Relaxed structures from a DFT study of Al on In's site at the In core of the 30° Shockley partial in InP (F-43m)

They can include metastable forms and reference structures, such as a clean host or a free molecule. Learned potentials proposed many of the starting structures, and made any amorphous part.

The defect in the dipole's cell (AlIn287P288, charge +1, net moment 1 μB), relaxed in r2SCAN:
576
Lattice="22.3452 -20.4671 0.9988 21.172 20.4671 -0.9253 0 0 16.707" pbc="T T T"
P 13.006 9.792 -0.403
P 27.513 9.776 -0.251
In 15.432 10.642 -0.28
In 29.909 10.638 -0.336
P 15.46 13.209 -0.261
P 17.894 6.39 -0.225
P 25.141 6.373 -0.189
In 20.313 7.228 -0.188
In 27.544 7.222 -0.244
P 20.284 9.784 -0.205
In 22.698 10.628 -0.199
P 22.699 13.185 -0.161
In 17.888 14.047 -0.177
In 25.106 14.034 -0.196
P 22.81 2.966 -0.102
In 25.212 3.82 -0.124
P 17.958 16.607 -0.087
P 25.13 16.589 -0.113
In 20.384 17.472 -0.061
In 15.861 0.443 0.038
In 22.943 0.414 0.033
P 13.523 -0.48 0.142
In 20.702 -2.984 0.174
In 27.999 -2.981 0.246
In 13.549 -3.035 0.295
P 30.529 -7.228 0.396
P 32.979 -3.743 0.379
In 11.178 -6.569 0.487
In 32.947 -6.328 0.488
P 11.227 -4.053 0.497
P 8.739 -7.288 0.623
In 6.348 -3.009 0.741
In 35.418 -2.929 0.849
P 6.391 -0.445 0.874
In 4.057 0.468 0.994
P 42.929 -0.434 1.087
In 40.528 0.427 1.146
P 4.407 3.003 1.247
P 35.608 -0.394 1.268
In 6.86 3.833 1.307
P 6.921 6.39 1.422
In 35.925 3.894 1.522
P 9.975 -0.638 1.634
P 35.971 6.441 1.561
In 9.359 7.205 1.618
P 11.892 2.922 1.719
P 33.524 3.12 1.694
In 31.153 7.269 1.702
P 31.136 9.816 1.73
In 11.794 10.671 1.666
In 14.303 3.827 1.846
P 14.244 6.385 1.765
P 28.766 6.382 1.832
P 16.651 9.794 1.82
In 26.312 10.626 1.845
In 28.824 3.825 1.903
P 21.525 6.377 1.908
In 16.667 7.234 1.851
In 23.936 7.223 1.901
P 23.904 9.779 1.887
In 19.073 10.636 1.88
P 19.089 13.196 1.916
P 26.306 13.181 1.879
In 21.505 14.046 1.934
P 31.269 -0.459 1.996
P 19.184 2.977 1.958
P 26.43 2.966 1.965
In 21.597 3.822 1.976
P 21.562 16.605 2.025
In 23.975 17.469 1.999
P 24.187 -0.442 2.116
In 12.244 0.41 2.145
In 19.352 0.428 2.14
In 26.587 0.414 2.081
In 21.932 -16.62 2.247
P 16.95 -0.426 2.188
P 19.52 -17.483 2.292
P 22.003 -14.062 2.335
In 24.42 -13.211 2.342
In 21.996 -6.391 2.342
P 21.931 -3.836 2.266
In 17.103 -2.98 2.301
In 24.343 -2.993 2.276
In 33.51 0.656 2.337
In 17.203 -13.188 2.4
P 24.443 -10.652 2.374
P 17.203 -10.636 2.428
In 19.612 -9.791 2.378
In 26.864 -9.81 2.42
P 19.584 -7.236 2.36
P 26.855 -7.25 2.389
In 14.753 -6.405 2.449
P 14.71 -3.848 2.41
P 29.232 -3.843 2.365
In 31.65 -2.962 2.403
In 29.276 -6.402 2.466
In 9.963 -3.104 2.479
P 31.727 -10.685 2.563
In 12.376 -9.822 2.568
P 12.358 -7.272 2.61
P 34.162 -7.219 2.603
In 7.535 -6.441 2.721
In 36.597 -6.4 2.825
P 7.56 -3.889 2.779
In 7.821 0.429 2.805
P 36.658 -3.839 2.916
In 39.105 -3.009 3.014
P 2.96 -0.437 3.097
P 39.363 -0.459 3.233
In 0.568 0.435 3.151
In 36.979 0.38 3.338
P 8.134 2.929 3.379
P 37.098 2.961 3.569
In 10.592 3.725 3.746
P 10.584 6.31 3.729
In 34.777 7.273 3.667
In 32.379 3.985 3.813
P 32.35 6.51 3.801
In 13 7.214 3.835
P 13.005 9.788 3.774
In 29.931 10.645 3.833
In 27.56 7.233 3.925
P 27.528 9.788 3.922
In 15.43 10.638 3.901
P 15.454 13.202 3.926
P 15.526 2.971 3.972
P 30.039 2.964 3.975
In 17.953 3.821 4.029
In 25.222 3.82 4.048
P 17.886 6.379 3.952
P 25.156 6.376 3.985
In 20.306 7.225 3.99
P 20.285 9.783 3.97
In 22.699 10.634 3.977
P 22.713 13.194 4.012
In 17.88 14.042 4.008
In 25.123 14.051 3.979
In 30.122 0.387 4.127
P 22.82 2.969 4.071
P 17.942 16.601 4.109
P 25.188 16.613 4.06
In 20.364 17.464 4.124
P 27.738 -0.456 4.212
P 20.594 -0.435 4.214
In 15.663 0.426 4.239
In 22.99 0.419 4.2
P 23.125 -17.475 4.333
In 25.548 -16.613 4.34
In 18.318 -16.624 4.393
P 25.627 -14.056 4.434
In 20.799 -13.207 4.43
P 23.207 -7.243 4.439
P 18.321 -3.838 4.383
P 25.564 -3.849 4.384
In 20.723 -2.987 4.35
In 27.981 -3 4.427
P 13.223 -0.435 4.37
P 18.39 -14.064 4.474
In 28.052 -13.211 4.502
P 20.813 -10.648 4.464
P 28.09 -10.648 4.519
In 16.005 -9.796 4.528
In 23.227 -9.801 4.459
P 15.977 -7.246 4.521
In 18.38 -6.392 4.451
In 25.626 -6.405 4.466
P 32.988 -3.733 4.548
In 13.476 -2.987 4.477
P 13.605 -10.653 4.624
In 30.517 -9.801 4.632
P 30.532 -7.226 4.572
In 11.115 -6.362 4.672
In 32.95 -6.32 4.662
P 11.059 -3.77 4.689
P 8.737 -7.268 4.797
In 6.433 -3.001 4.908
In 35.454 -2.975 5.015
P 6.729 -0.44 4.997
In 4.282 0.427 5.135
In 33.592 0.65 5.144
P 42.877 -0.444 5.29
In 40.491 0.43 5.367
P 4.442 2.981 5.411
P 35.837 -0.473 5.472
In 6.882 3.815 5.463
P 6.931 6.378 5.585
In 35.957 3.903 5.672
P 35.982 6.448 5.741
In 9.363 7.204 5.787
In 11.793 10.671 5.841
P 11.841 2.887 5.926
P 33.572 3.1 5.87
P 14.229 6.361 5.946
In 31.145 7.289 5.912
P 31.133 9.831 5.919
In 14.273 3.796 6.034
In 28.819 3.83 6.042
P 28.762 6.387 6.01
In 16.656 7.22 6.028
P 16.647 9.782 5.998
In 26.311 10.62 6.018
P 19.191 2.977 6.13
P 26.427 2.967 6.144
In 21.602 3.822 6.148
P 21.527 6.377 6.081
In 23.938 7.22 6.071
P 23.903 9.776 6.06
In 19.07 10.628 6.056
P 19.093 13.188 6.091
P 26.3 13.173 6.058
In 21.508 14.044 6.107
P 31.478 -0.385 6.205
P 21.571 16.603 6.193
In 23.982 17.477 6.158
P 16.973 -0.435 6.284
P 24.168 -0.444 6.318
In 19.369 0.427 6.273
In 26.561 0.415 6.296
In 21.924 -16.615 6.428
P 19.512 -17.48 6.472
P 22.001 -14.057 6.513
In 24.416 -13.2 6.52
P 24.445 -10.642 6.55
P 19.583 -7.234 6.545
In 21.995 -6.392 6.524
P 14.711 -3.856 6.536
P 21.928 -3.837 6.454
P 29.258 -3.821 6.536
In 17.104 -2.987 6.458
In 24.34 -2.996 6.458
In 17.213 -13.184 6.575
P 17.206 -10.632 6.613
In 19.614 -9.789 6.558
In 26.868 -9.8 6.599
P 26.865 -7.238 6.566
In 14.76 -6.41 6.607
In 29.288 -6.386 6.639
In 31.676 -2.916 6.572
In 12.104 0.403 6.565
P 31.728 -10.687 6.737
In 12.377 -9.823 6.705
P 12.361 -7.276 6.7
P 34.16 -7.219 6.779
In 7.53 -6.458 6.906
In 9.927 -3.104 6.918
In 36.594 -6.406 7.015
P 7.529 -3.91 6.998
P 36.646 -3.845 7.121
In 39.086 -2.995 7.204
P 2.996 -0.427 7.192
In 7.678 0.445 7.23
In 0.6 0.436 7.281
P 39.306 -0.441 7.461
In 36.923 0.465 7.582
P 8.089 2.965 7.58
P 9.93 -0.63 7.742
P 37.104 3.014 7.756
In 34.767 7.288 7.839
In 10.56 3.745 7.942
P 10.574 6.324 7.908
P 13.006 9.79 7.948
In 32.372 3.894 7.961
P 32.365 6.445 7.976
In 12.996 7.216 8.011
In 29.912 10.635 8.019
P 15.555 2.976 8.144
P 30.009 3.001 8.149
P 17.894 6.39 8.127
In 27.547 7.221 8.102
P 20.284 9.783 8.147
P 27.515 9.775 8.1
In 15.433 10.634 8.08
P 15.463 13.199 8.107
In 30.212 0.46 8.248
In 17.968 3.838 8.2
In 25.215 3.819 8.224
P 25.144 6.373 8.163
In 20.313 7.228 8.163
In 22.698 10.628 8.152
P 22.7 13.184 8.19
In 17.89 14.043 8.182
In 25.106 14.034 8.156
P 25.13 16.589 8.239
P 22.812 2.967 8.25
P 17.961 16.603 8.276
In 20.387 17.469 8.299
P 20.544 -0.43 8.4
P 27.821 -0.436 8.376
In 15.86 0.443 8.39
In 22.949 0.414 8.388
P 23.137 -17.475 8.5
In 25.561 -16.615 8.499
In 20.704 -2.982 8.529
P 13.523 -0.48 8.495
In 18.339 -16.614 8.579
P 25.631 -14.058 8.601
In 20.805 -13.202 8.61
P 20.82 -10.644 8.642
In 23.234 -9.796 8.638
P 23.217 -7.239 8.616
In 18.365 -6.387 8.631
In 25.635 -6.396 8.642
P 18.297 -3.83 8.562
P 25.579 -3.837 8.559
In 13.549 -3.035 8.649
In 27.998 -2.987 8.594
P 18.397 -14.056 8.653
In 28.06 -13.223 8.669
P 28.09 -10.657 8.694
In 15.989 -9.79 8.705
P 15.957 -7.235 8.702
P 30.527 -7.231 8.748
P 32.968 -3.745 8.727
P 13.578 -10.626 8.802
In 30.516 -9.807 8.807
In 11.178 -6.569 8.84
In 32.946 -6.331 8.839
P 11.227 -4.053 8.85
P 8.74 -7.29 8.977
In 6.348 -3.01 9.092
In 35.41 -2.956 9.197
P 6.391 -0.446 9.227
In 4.058 0.468 9.348
P 42.946 -0.438 9.46
In 40.551 0.426 9.53
P 35.637 -0.412 9.629
P 4.407 3.003 9.6
In 6.86 3.833 9.66
P 6.921 6.39 9.776
In 35.959 3.91 9.867
P 35.976 6.451 9.912
P 9.975 -0.639 9.985
In 9.36 7.205 9.972
In 11.795 10.668 10.018
P 11.892 2.922 10.072
P 33.55 3.139 10.08
P 14.244 6.384 10.118
In 31.15 7.276 10.069
P 31.135 9.821 10.092
In 14.302 3.827 10.199
In 28.81 3.839 10.242
P 28.762 6.393 10.189
In 16.668 7.231 10.206
P 16.653 9.79 10.178
P 23.904 9.779 10.238
In 19.075 10.633 10.234
In 26.311 10.626 10.195
P 26.306 13.181 10.23
P 19.182 2.977 10.31
P 26.423 2.968 10.32
In 21.594 3.823 10.326
P 21.523 6.377 10.26
In 23.934 7.224 10.25
P 19.093 13.192 10.271
In 21.509 14.043 10.289
P 31.309 -0.453 10.415
In 26.592 0.417 10.447
P 21.567 16.601 10.381
In 23.979 17.467 10.354
P 16.948 -0.426 10.541
P 24.192 -0.44 10.476
In 12.244 0.41 10.497
In 19.349 0.428 10.491
P 19.533 -17.483 10.65
In 21.942 -16.618 10.603
P 21.933 -3.834 10.621
In 24.346 -2.991 10.631
In 33.545 0.67 10.601
P 22.006 -14.06 10.69
In 17.211 -13.184 10.75
In 24.423 -13.209 10.696
P 24.445 -10.65 10.728
In 19.614 -9.789 10.731
P 19.586 -7.234 10.714
P 26.857 -7.246 10.743
In 21.998 -6.389 10.697
P 29.235 -3.837 10.717
In 17.103 -2.98 10.655
P 17.205 -10.633 10.781
In 26.866 -9.807 10.773
In 14.753 -6.404 10.803
In 29.279 -6.4 10.816
P 14.709 -3.848 10.764
In 9.963 -3.104 10.832
In 31.658 -2.981 10.766
P 31.727 -10.685 10.918
In 12.376 -9.819 10.923
P 12.358 -7.271 10.965
P 34.163 -7.221 10.954
In 7.535 -6.439 11.072
P 7.56 -3.888 11.131
In 36.594 -6.396 11.185
In 7.823 0.429 11.157
P 36.648 -3.828 11.28
In 39.101 -3.012 11.37
P 2.97 -0.439 11.456
In 0.582 0.436 11.516
P 39.334 -0.458 11.605
In 36.962 0.414 11.697
P 8.135 2.929 11.732
P 37.118 2.978 11.92
In 34.778 7.271 12.02
In 10.593 3.725 12.1
P 10.585 6.31 12.083
P 13.006 9.788 12.127
In 32.353 3.975 12.173
P 32.353 6.497 12.165
In 13.001 7.213 12.189
In 29.926 10.654 12.189
P 15.526 2.971 12.325
P 30.013 2.989 12.329
P 17.887 6.377 12.307
P 25.149 6.38 12.337
In 20.306 7.223 12.343
In 27.55 7.241 12.278
P 20.286 9.781 12.324
P 27.524 9.794 12.276
In 15.43 10.639 12.256
In 22.701 10.633 12.33
P 15.456 13.206 12.281
In 25.125 14.05 12.333
P 22.813 2.97 12.423
In 17.952 3.819 12.383
In 25.211 3.826 12.399
P 22.716 13.192 12.367
In 17.884 14.041 12.362
P 25.191 16.612 12.414
In 30.133 0.432 12.505
P 17.944 16.6 12.462
In 20.367 17.462 12.477
P 20.585 -0.437 12.566
P 27.762 -0.446 12.577
In 15.661 0.426 12.592
In 22.978 0.42 12.55
P 23.132 -17.474 12.691
In 18.345 -16.615 12.749
In 25.553 -16.612 12.695
P 18.319 -3.84 12.736
P 25.572 -3.841 12.739
In 20.721 -2.988 12.704
P 13.221 -0.435 12.724
P 18.392 -14.058 12.828
P 25.628 -14.055 12.789
In 20.803 -13.202 12.785
P 20.815 -10.644 12.818
In 23.23 -9.796 12.813
P 23.211 -7.239 12.793
In 18.379 -6.394 12.805
In 25.631 -6.399 12.821
In 13.476 -2.986 12.831
In 27.991 -2.994 12.784
In 28.053 -13.21 12.856
P 28.089 -10.647 12.873
In 16.003 -9.799 12.882
P 15.976 -7.248 12.875
P 30.528 -7.227 12.926
P 32.976 -3.756 12.904
P 13.602 -10.657 12.979
In 30.516 -9.802 12.986
In 11.115 -6.36 13.027
In 32.95 -6.342 13.018
P 11.058 -3.769 13.043
P 8.734 -7.261 13.152
In 6.435 -3.001 13.262
In 35.412 -2.951 13.358
P 6.736 -0.441 13.352
In 4.291 0.427 13.491
P 42.872 -0.444 13.644
In 40.487 0.435 13.723
Al 33.539 0.694 13.734
P 35.622 -0.385 13.768
P 4.446 2.982 13.766
In 6.885 3.817 13.818
P 6.933 6.38 13.939
In 35.951 3.877 14.02
P 35.964 6.423 14.094
In 9.365 7.206 14.141
P 33.562 2.995 14.194
In 11.797 10.67 14.196
P 11.841 2.887 14.28
P 14.23 6.362 14.3
In 31.137 7.295 14.264
P 31.13 9.835 14.27
In 14.274 3.796 14.388
In 28.794 3.847 14.404
P 21.526 6.376 14.436
P 28.753 6.399 14.363
In 16.657 7.219 14.382
In 23.935 7.222 14.427
P 16.649 9.782 14.35
P 23.902 9.776 14.416
In 19.072 10.627 14.41
In 26.309 10.621 14.374
P 19.095 13.187 14.444
P 26.299 13.174 14.414
P 31.563 -0.344 14.537
P 19.189 2.976 14.484
P 26.41 2.97 14.494
In 21.6 3.822 14.503
In 21.51 14.043 14.46
P 21.574 16.602 14.546
In 23.985 17.476 14.511
P 16.97 -0.436 14.638
In 19.364 0.426 14.627
In 26.54 0.418 14.642
P 24.154 -0.446 14.664
P 19.518 -17.477 14.832
In 21.93 -16.611 14.784
P 21.926 -3.84 14.807
In 17.102 -2.988 14.811
In 24.338 -2.996 14.812
P 22.002 -14.054 14.868
In 17.2 -13.198 14.93
In 24.418 -13.195 14.874
P 24.45 -10.637 14.904
In 19.608 -9.796 14.912
P 19.58 -7.24 14.899
P 26.875 -7.227 14.92
In 21.992 -6.395 14.878
P 14.71 -3.857 14.89
P 29.278 -3.795 14.894
In 31.706 -2.91 14.935
In 12.104 0.403 14.92
P 17.198 -10.644 14.966
In 26.873 -9.791 14.953
In 14.758 -6.411 14.961
In 29.3 -6.369 14.996
P 31.73 -10.685 15.091
In 12.376 -9.824 15.059
P 12.36 -7.277 15.054
P 34.162 -7.22 15.135
In 7.528 -6.454 15.262
In 9.927 -3.103 15.273
In 36.59 -6.381 15.357
P 7.529 -3.907 15.353
P 36.632 -3.81 15.455
In 39.082 -2.99 15.549
P 2.999 -0.428 15.543
In 0.603 0.436 15.63
In 7.681 0.446 15.585
P 39.244 -0.43 15.782
In 36.848 0.469 15.916
P 8.091 2.965 15.935
P 9.932 -0.629 16.098
P 37.087 3.013 16.111
In 34.763 7.279 16.197
In 10.561 3.745 16.296
In 32.364 3.874 16.306
P 10.576 6.324 16.262
P 32.362 6.428 16.307
In 12.997 7.218 16.366
P 15.556 2.977 16.498
P 29.995 3 16.487
In 30.196 0.461 16.584
In 17.968 3.838 16.555
P 27.805 -0.435 16.701
P 20.538 -0.432 16.752
P 23.139 -17.475 16.856
In 18.326 -16.614 16.932
In 25.563 -16.614 16.854
P 18.295 -3.833 16.915
P 25.581 -3.837 16.912
P 18.39 -14.057 17.007
P 25.632 -14.057 16.954
In 20.8 -13.203 16.963
In 28.061 -13.222 17.022
P 28.091 -10.655 17.047
P 20.818 -10.646 16.995
In 23.232 -9.797 16.991
P 23.217 -7.239 16.969
In 18.363 -6.39 16.984
In 25.635 -6.395 16.996
In 15.986 -9.795 17.059
P 15.955 -7.24 17.055
P 13.575 -10.634 17.154
In 30.517 -9.804 17.16
